Simulation summary

- intermetallic WIr3Ga2 (P4/mmm, tetragonal): DFT (r2SCAN) interband ε_2 averaged over 800–2500 nm 32
- La5RuGe2 (Pbam): DFT (r2SCAN) interband ε_2 averaged over 800–2500 nm 29
- intermetallic ScPt12Sn3 (P4/mmm, tetragonal): DFT (r2SCAN) interband ε_2 averaged over 800–2500 nm 29
- intermetallic Ag4Zn2Sn (I4/mmm, tetragonal): DFT (r2SCAN) interband ε_2 averaged over 800–2500 nm 57
- intermetallic La3Ir2Sn4 (C2/m, monoclinic): DFT (r2SCAN) interband ε_2 averaged over 800–2500 nm 28
- intermetallic NbFe2Ir (P4/mmm, tetragonal): DFT (r2SCAN) interband ε_2 averaged over 800–2500 nm 42
- La4FeBi2 (I4/mmm): r2SCAN+rVV10 interband ε_2 averaged over 800–2500 nm 19
- intermetallic CaZn2Ga2 (I4/mmm, tetragonal): DFT (r2SCAN) interband ε_2 averaged over 800–2500 nm 15